Q: What does HSE06 hybrid DFT give for the (110) surface of MoRu3Al2 (P4/mmm) (4.2 Å film) (remark: doubtful: it includes the strain energy of another functional's geometry)?
A: The γ_surf is 2.7 J m-2.

Q: What does HSE06 hybrid DFT give for rhombohedral Pb2TiSnO6 (R3)?
A: The computed width of the largest electronic gap close to E_F is 3.630 eV and the computed energy gap between occupied and unoccupied states is 3.630 eV.

Q: What does DFT-LDA give for a (001) film of GeTe2 (about 12 Å thick, with S for the outermost Te)?
A: The computed energy gap is 0.3 eV.

Q: What does r2SCAN+rVV10 give for a neutral Ge-on-Sn antisite in SnGeSi6 (P3m1) (32-atom cell)?
A: The computed width of the largest electronic gap close to E_F is 0.218 eV and the computed energy gap between occupied and unoccupied states is 0.218 eV.